| Compound | Space group | System | Method | Result |
|---|---|---|---|---|
| orthorhombic Al4NP2As | Pmm2, orthorhombic | -1% uniaxial deformation along [001] | DFT-PBEsol | elastic strain energy 0.390 meV/atom; applied uniaxial stress (σ > 0 for tension) -0.684 GPa |
| cubic ordered Zr0.75Ti0.25O2 | P-43m, cubic | -0.8% (001) biaxial strain | DFT-PBEsol | elastic strain energy 1.895 meV/atom; average in-plane stress (σxx + σyy)/2 (tensile > 0) -3.582 GPa |